First-principles data

| Formula | Symmetry | Functional | Remark | Energy of formation [eV per atom] |
|---|---|---|---|---|
| Ga2AlCd3As3Se3 | Cm | GGA-PBEsol | - | -0.4 |
| CdInAsS | R3m | r²SCAN | - | -0.6 |
| MoReVO8 | P3m1 | r²SCAN | doubtful: it includes the strain energy of another functional's geometry | -2.0 |
| PdPtSi2 | Pmc21 | GGA-PBEsol | - | -0.7 |
| Ag3InTiSe4 | P-43m | r²SCAN | - | -0.5 |
| GaIn3Zn4Zr8 | Immm | SOGGA | doubtful: it includes the strain energy of another functional's geometry | -0.4 |
| Sn4Ag3 | C2/m | SevenNet-l3i5 (machine-learned potential) | - | 0.0 |
| PbKF2Br | Cmcm | revTPSS | doubtful: it includes the strain energy of another functional's geometry | -2.2 |
| HfZnCuLiS4 | P222 | r²SCAN | - | -1.2 |
| AgRb2Cl7 | C2/m | PET-OMAD-S (machine-learned potential) | - | -1.0 |
| RhCaGeSi2 | I4mm | SCAN+rVV10 | doubtful: it includes the strain energy of another functional's geometry | -0.7 |
| Ga3AlAg4Mg4Ba4 | R3m | r²SCAN | - | -0.3 |